DFT results

- the gas-phase protolysis PtCl2(CO)2 + (CH3)2NNH2 → Pt(CH3N(CH3)NH)Cl(CO)2 + HCl: ωB97X-D3(BJ) Pt-N distance (new bond, first product) 1.97 angstrom, Mayer bond order of the new Pt-N bond in the first product 0.83, partial atomic charge (Hirshfeld) on Pt in product 1 0.34 e, length of the newly formed H–Cl bond in the second product 1.28 angstrom, Mayer bond order of the new H-Cl bond in the second product 0.99
- gaseous Pt(NH2)(acac)⁺, doublet, cation of: (acetylacetonato)(amido)platinum: ωB97X-D3(BJ) r(Pt-N) 1.903 angstrom, shortest centre–ligand Pt–O bond distance 1.929 angstrom, longest centre–ligand distance r_max(Pt–O) 1.949 angstrom, smallest nitrogen–platinum–oxygen angle 87 deg, widest N–Pt–O angle 177 deg, angle O-Pt-O 97 deg